Simulation summary

r2SCAN+rVV10+SOC gives V substituting for Mo (6-fold site) in WMo9Ge6 (C2) (1 in 18) an electronic density of states near the Fermi level (within about 0.4 eV) of 0.618 states/eV per atom. DFT (r2SCAN) gives tetragonal Rh2InSi (P4/mmm) an electronic density of states near the Fermi level (within about 0.4 eV) of 0.297 states/eV per atom. MS-B86bl gives S incorporated on the P sublattice in rhombohedral Li2SrAg2P2 (R-3m) (1-in-8 replacement) an electronic density of states near the Fermi level (within about 0.4 eV) of 0.142 states/eV per atom. revTPSS predicts that tetragonal ScAlGe (P4/nmm) has an electronic density of states near the Fermi level (within about 0.4 eV) of 0.497 states/eV per atom. DFT (LDA) predicts that Al incorporated on the Ir sublattice in orthorhombic IrMoO5 (Amm2) (1-in-4 replacement) (remark: doubtful) has an electronic density of states near the Fermi level (within about 0.4 eV) of 0.323 states/eV per atom. vdW-DF-cx gives Sr2CuZn7 (C222) an electronic density of states near the Fermi level (within about 0.4 eV) of 0.498 states/eV per atom. DFT (r2SCAN) gives O incorporated on the C sublattice in orthorhombic Ge2Si5C (Amm2) (1-in-4 replacement) an electronic density of states near the Fermi level (within about 0.4 eV) of 0.149 states/eV per atom. hybrid DFT (HSE06) gives Sr incorporated on the La sublattice in rhombohedral La2FeZnO6 (R-3) (1-in-8 replacement) (remark: doubtful: the cells may differ in a second way, such as a distortion that only some of them made, so their differences needn't come from the stated change) an electronic density of states near the Fermi level (within about 0.4 eV) of 0.004 states/eV per atom.